DFT results

lithium aluminum hydride (space group #13); r²SCAN; mean energy to give off all its H2 0.49 eV per molecule; mass that it can give off as H2 10.62 %
B6H24LaSc (space group #202), species: H2, floor: H2 0.35; r²SCAN; mean energy to give off all its H2 0.34 eV per molecule; mass that it can give off as H2 8.86 %